clean Cu(111) single-crystal surface, ordered monolayer of the phosphonic acid C12H24F3O3P (R-PO(OH)2 → RPO3H* + ½ H2, R = 12,12,12-trifluorododecyl), 4.55 molecules per square nanometre, with 1 in the computational cell by BEEF-vdW on rev-vdW-DF2 geometries (remark: not checked against measurements) → reaction energy per molecule (from the uncoated surface and the gas, negative if favourable) -1.62 eV, work function of the uncoated surface 4.98 eV
bare W(110), ordered monolayer of the alcohol C4H10O (R-OH → RO* + ½ H2, R = butyl), 3.54 molecules per nm², 1 per cell by optB88-vdW on rev-vdW-DF2 geometries (remark: not checked against measurements) → reaction energy per molecule (from the uncoated surface and the gas, negative if favourable) -2.04 eV